r2SCAN ΔSCF on r2SCAN+rVV10 geometries run on Si0.5Ge0.5(100) surface with OH bound to the Si atom and H to the Ge atom of each dimer, on alternating sides of the row, surface O atom (bonded to H and Si, and to B of the adsorbate; level with the adsorbate-free surface's top heavy atom) beside intact adsorbed BCl3, at a coverage of 0.82/nm² (remark: its lab check passed, but had no case like this; one random arrangement of the alloy) finished: binding energy E_b of the oxygen 1s level with respect to the vacuum level of the surface without adsorbates (calibrated to one measured line) = 538.72 eV
PBEsol ΔSCF on r2SCAN+rVV10 geometries run on fluorinated monoclinic HfO2(001), with 7.6 bridging F per nm², surface O atom (bonded to 2 Hf, and to B of the adsorbate; 0.2 Å below the adsorbate-free surface's top heavy atom) beside intact adsorbed BF3, coverage 0.95 per nm² (remark: its lab check passed, but had no case like this; one of several forms of this termination; the surface is metastable, as it has a lower form) finished: binding energy E_b of the oxygen 1s level with respect to the vacuum level of the surface without adsorbates (calibrated to one measured line) = 537.52 eV, ΔBE(O 1s) vs. the substrate peak = 1.01 eV
RPBE ΔSCF on r2SCAN+rVV10 geometries run on fully oxygen-covered TiN(111), with the O adatoms extending the N sublattice and a third of them carrying H, surface O atom (bonded to 3 Ti, and to Si of the adsorbate; 0.1 Å above the adsorbate-free surface's top heavy atom) beside the adsorbed product of the step O-H* + SiH3(NiPr2) → O-SiH3* + HNiPr2, at a coverage of 1.08/nm² (remark: its lab check passed, but had no case like this; an idealized termination; the product may have lower forms) finished: binding energy of the O 1s photoemission line (zero at the Fermi level, calibrated using one measured line) = 531.81 eV
r2SCAN ΔSCF on r2SCAN+rVV10 geometries run on low-cristobalite SiO2 (101) facet terminated by single silanols at 4.9/nm², O atom (in C4H12NO3Si; bonded to H and O; donating an H bond to O) of the adsorbed product of the step O-SiH2(NEt2)* + O3 → O-SiH(NEt2)(OOOH)* (earlier: SiH2(NEt2)2 binds at O-H and loses NEt2 as HNEt2), at a coverage of 0.61/nm² (remark: its lab check passed, but had no case like this; the product may have lower forms; less sure, as electrons probably drifted into a level that the hole pulls down) finished: binding energy E_b of the oxygen 1s level with respect to the vacuum level of the surface without adsorbates (calibrated to one measured line) = 539.85 eV, ΔBE(O 1s) vs. the substrate peak = 1.88 eV, ΔBE_final(O 1s) vs. substrate peak = -0.06 eV
r2SCAN ΔSCF on r2SCAN+rVV10 geometries run on anatase TiO2(001) hydroxylated to 4.7 terminal OH groups/nm², surface O atom (bonded to H and Ti, and to Al of the adsorbate; donating an H bond to O; level with the adsorbate-free surface's top heavy atom) beside intact adsorbed AlCl3, at a coverage of 0.78/nm² (remark: its lab check passed, but had no case like this; the real surface's full reconstruction is left out) finished: binding energy E_b of the oxygen 1s level with respect to the vacuum level of the surface without adsorbates (calibrated to one measured line) = 537.28 eV, ΔBE(O 1s) vs. the substrate peak = 1.63 eV, ΔBE_initial(O 1s) vs. substrate peak = 0.37 eV, ΔBE_final(O 1s) vs. substrate peak = 1.26 eV
r2SCAN ΔSCF on r2SCAN+rVV10 geometries run on ZnO(10-10) (wurtzite), fluorinated, 11.9 F per square nanometre, surface O atom (bonded to 3 Zn; 2.8 Å below the adsorbate-free surface's top heavy atom; one of 2 alike) beside reacted SiHCl3 (split into Cl2HSi (on O) and Cl (on Zn)), at a coverage of 0.75/nm² (remark: its lab check passed, but had no case like this; the surface is metastable, as it has a lower form; other products may be lower) finished: binding energy E_b of the oxygen 1s level with respect to the vacuum level of the surface without adsorbates (calibrated to one measured line) = 536.27 eV, ΔBE(O 1s) vs. the substrate peak = -0.90 eV, ΔBE_initial(O 1s) vs. substrate peak = -1.14 eV, ΔBE_final(O 1s) vs. substrate peak = 0.24 eV
RPBE ΔSCF on r2SCAN+rVV10 geometries run on bare Ir(111), O atom (bonded to 3 Ir of the surface) of the adsorbed product of the step OH* → O* + H* (earlier: OH is adsorbed alone), coverage 0.98 per nm² (remark: the product may have lower forms) finished: binding energy of the O 1s photoemission line (zero at the Fermi level, calibrated using one measured line) = 530.28 eV
HSE06 ΔSCF on r2SCAN+rVV10 geometries run on OH/H-terminated Ge(100)-(2×1) (one of each per dimer, all OH on the same side of the dimer row), surface O atom (bonded to Ge, and to Al of the adsorbate; 0.1 Å above the adsorbate-free surface's top heavy atom) beside the adsorbed product of the step O-H* + AlCl3 → O-AlCl2* + HCl, at a coverage of 0.78/nm² (remark: its lab check passed, but had no case like this; the product may have lower forms) finished: binding energy E_b of the oxygen 1s level with respect to the vacuum level of the surface without adsorbates (calibrated to one measured line) = 534.62 eV
PBEsol ΔSCF on r2SCAN+rVV10 geometries run on bare Cu(111) slab, O atom (in C10H14CuO4; bonded to C and Cu; one of 2 alike) of the adsorbed product of the step Cu(acac)2 → Cu(acac)* + acac*, at a coverage of 1.14/nm² (remark: its lab check passed, but had no case like this; the product may have lower forms) finished: binding energy of the O 1s photoemission line (zero at the Fermi level, calibrated using one measured line) = 530.98 eV
HSE06 ΔSCF on r2SCAN+rVV10 geometries run on hydroxylated α-Al2O3 (0001) facet with bridge-bonded OH at a surface concentration of 15.3/nm², surface O atom (bonded to 2 Al, and to In of the adsorbate; level with the adsorbate-free surface's top heavy atom; one of 2 alike) beside the adsorbed product of the step O-H* + O-InMe2* → (O)2InMe* + CH4 (earlier: InMe3 binds at O-H and loses Me as CH4), at a coverage of 0.73/nm² (remark: its lab check passed, but had no case like this; the product may have lower forms) finished: binding energy E_b of the oxygen 1s level with respect to the vacuum level of the surface without adsorbates (calibrated to one measured line) = 533.53 eV, ΔBE(O 1s) vs. the substrate peak = -0.63 eV
LAK ΔSCF on r2SCAN geometries run on o-phase Hf0.5Zr0.5O2 with W(001) top and bottom electrodes, O atom (bonded to 2 Hf at 2.12 to 2.26 Å and 2 Zr at 2.17 to 2.23 Å; 3.6 Å from the defect's centre; 4.1 Å into the orthorhombic Hf0.5Zr0.5O2 from the electrode's outer plane that the polarization points towards) at interstitial H (1.4 Å outside the electrode's outer plane that the polarization points towards) in a stack (remark: atoms' shifts narrowly missed their lab check; one small model of the interface; the oxide's binding energies are probably too high) finished: O 1s CEBE (zero at E_F, scale calibrated to one measured line) = 531.26 eV
PBEsol ΔSCF on r2SCAN+rVV10 geometries run on hydroxylated β-Ga2O3(010) (5.8 terminal OH/nm², 5.8 bridging OH/nm²), O atom (in C4H10GaO3; bonded to 2 O; accepting an H bond from O) of the adsorbed product of the step O-GaEt2* + O3 → O-GaEt(CH2CH2-OOOH)* (earlier: GaEt3 binds at O-H and loses Et as C2H6), at a coverage of 0.73/nm² (remark: its lab check passed, but had no case like this; the product may have lower forms; less sure, as electrons probably drifted into a level that the hole pulls down) finished: binding energy E_b of the oxygen 1s level with respect to the vacuum level of the surface without adsorbates (calibrated to one measured line) = 540.03 eV, ΔBE(O 1s) vs. the substrate peak = 4.26 eV
r2SCAN ΔSCF run on amorphous Al2O3 between TaN(001) electrodes with 4.8 more O per nm², O atom (bonded to 1 Ta at 1.86 Å and 1 Al at 1.91 Å with an angle of 109°; bonded to the added Ta; 4.1 Å into the amorphous Al2O3 from the electrode's outer plane) at Ta on Al's site (2.4 Å into the amorphous Al2O3 from the electrode's outer plane) in a stack (remark: atoms' shifts narrowly missed their lab check; one small model of the interface; the stack has a lower, rebuilt form; the oxide's binding energies are probably too high) finished: O 1s CEBE (zero at E_F, scale calibrated to one measured line) = 531.00 eV
r2SCAN ΔSCF on r2SCAN+rVV10 geometries run on bare bixbyite Y2O3(111), O atom (bonded to C, and to Y of the surface) of intact adsorbed HCOOH, coverage 0.52 per nm² (remark: its lab check passed, but had no case like this; at best metastable, as a reacted form is lower) finished: binding energy E_b of the oxygen 1s level with respect to the vacuum level of the surface without adsorbates (calibrated to one measured line) = 535.35 eV, ΔBE(O 1s) vs. the substrate peak = 1.54 eV, ΔBE_initial(O 1s) vs. substrate peak = 0.25 eV, ΔBE_final(O 1s) vs. substrate peak = 1.29 eV
r2SCAN ΔSCF run on HfO2 (monoclinic, (010) orientation) between TiN(001) electrode layers, O atom (bonded to 1 Si at 1.68 Å and 2 Hf at 2.15 to 2.31 Å; bonded to the added Si; 2.1 Å into the monoclinic HfO2(010) from the electrode's outer plane) at Si on Ti's site (0.5 Å outside the electrode's outer plane) in a stack (remark: atoms' shifts narrowly missed their lab check; one small model of the interface; the stack has a lower, rebuilt form; the oxide's binding energies are probably too high) finished: O 1s CEBE (zero at E_F, scale calibrated to one measured line) = 531.40 eV
RPBE ΔSCF on r2SCAN+rVV10 geometries run on bare Rh(111) slab, O atom (bonded to C and Ti, and to Rh of the surface; one of 3 alike) of intact adsorbed Ti(OMe)4, at a coverage of 1.01/nm² (remark: its lab check passed, but had no case like this) finished: binding energy of the O 1s photoemission line (zero at the Fermi level, calibrated using one measured line) = 530.79 eV
r2SCAN ΔSCF on r2SCAN+rVV10 geometries run on GaN(10-10), with one NH2 on each top Ga and one H on each top N, O atom (in C5H7O2, which has no bond to the surface; bonded to C; accepting 3 H bonds from N; one of 2 alike) of reacted acetylacetone (enol) (split into C5H7O2 (with no bond to the surface) and H (on N)), coverage 1.01 per nm² (remark: its lab check passed, but had no case like this; other products may be lower) finished: binding energy E_b of the oxygen 1s level with respect to the vacuum level of the surface without adsorbates (calibrated to one measured line) = 534.92 eV
HSE06 ΔSCF on r2SCAN+rVV10 geometries run on hydroxyl-covered m-ZrO2(-111) with terminal OH at 2.3/nm², bridging OH at 2.3/nm² and H2O at 2.3/nm², surface O atom (bonded to Zr, and to Si of the adsorbate; accepting an H bond from O; 0.3 Å below the adsorbate-free surface's top heavy atom) beside the adsorbed product of the step O-H* + SiH3(NiPr2) → O-SiH3* + HNiPr2, at a coverage of 0.75/nm² (remark: its lab check passed, but had no case like this; the product may have lower forms) finished: binding energy E_b of the oxygen 1s level with respect to the vacuum level of the surface without adsorbates (calibrated to one measured line) = 535.49 eV, ΔBE(O 1s) vs. the substrate peak = 0.99 eV
r2SCAN ΔSCF on r2SCAN+rVV10 geometries run on OH-terminated bixbyite In2O3(111) with a bridging OH density of 3.4 nm⁻², surface O atom (bonded to H and In, and to Ga of the adsorbate; 0.7 Å above the adsorbate-free surface's top heavy atom) beside the adsorbed product of the step O-H* + GaMe3 → O-GaMe2* + CH4, at a coverage of 0.56/nm² (remark: its lab check passed, but had no case like this; the product may have lower forms) finished: binding energy E_b of the oxygen 1s level with respect to the vacuum level of the surface without adsorbates (calibrated to one measured line) = 535.92 eV, ΔBE(O 1s) vs. the substrate peak = 2.05 eV, ΔBE_initial(O 1s) vs. substrate peak = 0.65 eV, ΔBE_final(O 1s) vs. substrate peak = 1.40 eV
PBEsol ΔSCF on r2SCAN+rVV10 geometries run on Ru(0001) slab with an ordered (2×2) overlayer of O adatoms in threefold hcp positions (¼ monolayer), surface O atom (bonded to 3 Ru, and to Nb of the adsorbate; 0.1 Å above the adsorbate-free surface's top heavy atom) beside intact adsorbed NbCl5, at a coverage of 0.99/nm² (remark: its lab check passed, but had no case like this) finished: binding energy of the O 1s photoemission line (zero at the Fermi level, calibrated using one measured line) = 531.23 eV
r2SCAN ΔSCF on r2SCAN+rVV10 geometries run on amorphous Ta2O5 with a surface OH density of 4.7 nm⁻², surface O atom (bonded to H and Ta, and to Al of the adsorbate; 0.8 Å below the adsorbate-free surface's top heavy atom; one of 2 alike) beside the adsorbed product of the step O-H* + AlMe2Cl → O-AlMeCl* + CH4, at a coverage of 0.79/nm² (remark: its lab check passed, but had no case like this; one small patch, and a learned potential made the glass; the surface is metastable, as it has a lower form; the product may have lower forms) finished: binding energy E_b of the oxygen 1s level with respect to the vacuum level of the surface without adsorbates (calibrated to one measured line) = 536.75 eV, ΔBE(O 1s) vs. the substrate peak = 1.52 eV, ΔBE_initial(O 1s) vs. substrate peak = 0.18 eV, ΔBE_final(O 1s) vs. substrate peak = 1.34 eV
r2SCAN ΔSCF on r2SCAN+rVV10 geometries run on Si(100)-(2×1), with one OH and one H on each dimer, and every OH on the same side of the row, O atom (in C4H12O4Ti; bonded to C and Ti, and to Si of the surface) of reacted Ti(OMe)4 (turned into C4H13O5Ti (with OH from the slab, on Si)), coverage 0.85 per nm² (remark: its lab check passed, but had no case like this; the surface is metastable, as it has a lower form; other products may be lower) finished: binding energy E_b of the oxygen 1s level with respect to the vacuum level of the surface without adsorbates (calibrated to one measured line) = 537.02 eV
RPBE ΔSCF on r2SCAN+rVV10 geometries run on bare Pt(111) slab, O atom (in C5MoO5; bonded to C and Mo) of reacted Mo(CO)6 (split into C5MoO5 (on Pt) and CO (on Pt)), at a coverage of 0.94/nm² (remark: its lab check passed, but had no case like this; other products may be lower) finished: binding energy of the O 1s photoemission line (zero at the Fermi level, calibrated using one measured line) = 530.83 eV
r2SCAN ΔSCF on r2SCAN+rVV10 geometries run on bare C54-phase TiSi2(001), O atom (bonded to C; one of 2 alike) of intact adsorbed dicobalt hexacarbonyl tert-butylacetylene, at a coverage of 0.64/nm² (remark: its lab check passed, but had no case like this; the thin slab distorts; the surface is metastable, as it has a lower form; partly dissociated, with a bond stretched by over 18%; a charge-transfer final state, so the main line may lie higher) finished: binding energy of the O 1s photoemission line (zero at the Fermi level, calibrated using one measured line) = 532.85 eV